DFT-PBEsol predicts that ZrVC2 (R-3m) has a calculated E_gap of 0.00 eV.

DFT-PBEsol predicts that W2RuCu (I4/mmm) (in the unit cell of Ta2RuCu) has a bulk resistivity × MFP, basal plane of 8.603 10⁻¹⁶ Ω m² and a (ρλ)_c of 10.54 10⁻¹⁶ Ω m².